Ti<sub>6</sub>ZnSn (space group P4/mmm, #123), [001] axis strained by -3%, remaining dimensions unchanged | r²SCAN | calculated band gap: 0.00 eV
FeGe2SeTe2 (space group Immm) | GGA-PBEsol (remark: not the ground state) | formation energy: 0.05 eV per atom
Ba<sub>3</sub>SiS<sub>4</sub>O (space group R3m, #160), at 1 gigapascals | HSE | calculated smallest direct gap: 3.886 eV
AgAuCaO<sub>2</sub> (space group C2/c, #15) | r²SCAN | mean electron effective mass: 0.98 electron masses
diindium selenide (space group P-3m1, #164) | LDA (VWN) (remark: doubtful) | mean Fermi velocity: 7.503 10⁵ m/s
ordered In<sub>0.75</sub>Ga<sub>0.25</sub>Te, two-dimensional crystal, uniaxial strain of -0.75% parallel to the shortest primitive vector | HSE06@PBE | calculated smallest direct gap: 2.050 eV
Al2B4N5P (space group P3m1) | rev-vdW-DF2 | formation energy: -0.63 eV per atom
Fe<sub>6</sub>GaTl (space group P4/mmm, #123), biaxial ε<sub>∥</sub> = +0.75%, (001) plane | HSE | calculated band gap: 0.00 eV
Zr<sub>4</sub>CrN<sub>5</sub> (space group R-3m, #166), [0001] axis strained by +3.6%, remaining dimensions unchanged | GGA-PBEsol | spin polarisation near the Fermi level: -16.84 % | uniaxial stress, positive in tension: 14.08 GPa
α′-CoFe, +1.6% strain applied along the [001] axis | mTASK | calculated band gap: 0.00 eV [measured: unstrained CoFe (phase not stated): band gap 0 eV (metallic, no gap)]
ordered Al<sub>1.5</sub>Ga<sub>0.5</sub>Se<sub>3</sub> (space group Cm, #8), biaxial ε<sub>∥</sub> = +3%, (001) plane | MGGAC | calculated smallest direct gap: 3.268 eV
KRuO<sub>3</sub> (space group R-3, #148) | DFT-LDA (remark: doubtful: it includes the strain energy of another functional's geometry) | formation energy: -1.60 eV per atom
Mg<sub>2</sub>YWO<sub>6</sub> (space group R3, #146) | mBEEF | density of states within about 0.2 eV of the Fermi level: 0.739 states/eV per atom
NaNbO3 (space group Pm-3m), at 8 GPa | SCAN0 | calculated band gap: 4.18 eV [measured: NaNbO3 (cubic perovskite, Pm-3m) at ambient pressure: band gap 3.29 eV]
Ge<sub>3</sub>Cl<sub>2</sub>Br<sub>4</sub> (space group P-3m1, #164), biaxial ε<sub>∥</sub> = +2.4%, (0001) plane | r2SCAN+rVV10 | hole mass (harmonic mean over directions): 1.239 m_e | energy relative to the unstrained cell: 4.700 meV/atom | mean in-plane stress, positive in tension: 1.157 GPa
Ni<sub>4</sub>BSi (space group P4/mmm, #123) | PET-OMat-S (machine-learned potential) | bulk modulus: 194 GPa
Mg<sub>3</sub>MnO<sub>4</sub> (space group Pmmm, #47), under biaxial strain of +1.6% in the (010) plane, other dimensions fixed | PET-OMat-S (machine-learned potential) | energy relative to the unstrained cell: 5.223 meV/atom | mean in-plane stress, positive in tension: 4.904 GPa
FeCo<sub>2</sub>Ni<sub>9</sub> (space group P4/mmm, #123) | optPBE-vdW | formation energy: -0.01 eV per atom
MnF<sub>6</sub> (space group R-3, #148) | GGA-PBEsol | net magnetic moment: 0.14 μB per atom
La<sub>2</sub>Cu<sub>2</sub>Se<sub>5</sub> (space group P4<sub>2</sub>/m, #84) | BEEF-vdW | formation energy: -1.11 eV per atom
PbTi<sub>3</sub>O<sub>7</sub> (space group P2<sub>1</sub>/m, #11), -1.5% strain applied along the [010] axis | GGA-PBEsol | calculated smallest direct gap: 2.336 eV
Au<sub>2</sub>HgSiSSe<sub>3</sub> (space group Cm, #8) | HSE (remark: doubtful: it relaxed to a cell whose proportions differ from the given one's by over 8%) | volume: 26.4 Å³ per atom
In<sub>7</sub>P<sub>4</sub>As<sub>3</sub> (space group R3m, #160), R3m ordering, 29% unlike pairs | HSE | lattice constant a: 4.232 Å | lattice constant c: 72.61 Å | density: 5.097 g/cm³ | mean distance to the nearest neighbour: 2.577 Å
Y<sub>3</sub>ScO<sub>6</sub> (space group R3, #146), -0.8% strain applied along the [0001] axis | r²SCAN | volume: 13.7 Å³ per atom
ordered NbGa<sub>0.5</sub>Al<sub>1.5</sub> (space group R-3m, #166) | PET-MAD-S 1.6 (machine-learned potential) | formation energy: -0.33 eV per atom
SrNiMnGe<sub>2</sub> (space group I-4m2, #119), biaxial ε<sub>∥</sub> = -1.5%, (110) plane | GAM | density of states within about 0.2 eV of the Fermi level: 0.508 states/eV per atom | spin polarisation near the Fermi level: 20.27 % | largest spin moment on one atom: 3.645 μB
Fe<sub>2</sub>PbSi (space group P4/mmm, #123) | PBEsol+DMFT | largest lasting moment of a d shell in the paramagnet: 1.229 μB | largest instantaneous moment of a d shell: 2.017 μB | mass enhancement of the quasiparticles: 2.942
Mo2S2SeTe, sheet | HSE12s | calculated band gap: 1.75 eV
Sc<sub>3</sub>CuO (space group Cmcm, #63), +1% strain applied along the [100] axis | GGA-PBEsol | density of states within about 0.2 eV of the Fermi level: 0.875 states/eV per atom | energy relative to the unstrained cell: 0.670 meV/atom | uniaxial stress, positive in tension: 1.437 GPa
Cu3AgZn2Si2Te8 (space group C2), +1% biaxial strain in the (010) plane, other dimensions held | r²SCAN | median energy of the optical transitions: 3.621 eV | energy relative to the unstrained cell: 1.909 meV/atom | mean in-plane stress, positive in tension: 1.170 GPa
Co<sub>2</sub>TiSi<sub>2</sub> (space group I4/mmm, #139) | DFT-LDA | density of states within about 0.2 eV of the Fermi level: 0.535 states/eV per atom
ordered Zr<sub>0.5</sub>Ti<sub>0.5</sub>Ge<sub>0.5</sub>Si<sub>1.5</sub> (space group C2, #5) | PET-MAD-S 1.6 (machine-learned potential) | volume: 15.8 Å³ per atom